Calculated properties

(0001)-oriented hexagonal Mn₃Sn surface | DFT (r2SCAN) | surface energy σ 1.03 J/m^2
(201)-oriented tetragonal Zn₂VF₆ surface (P4₂/mnm) | r2SCAN+U | surface energy σ 0.74 J/m^2